DFT results

Within r2SCAN+D4, the (11-26) surface of Hg5Bi2 (R-3m) (remark: perhaps lowered by a distortion) is found to have a surface energy of 0.3 J/m^2.
full-Heusler TiFe2Ge was studied in PBEsol, where its crystallographic density D_x equals 8.28 g/cm^3 and its decomposition energy (negative if stable) equals -95 meV per atom.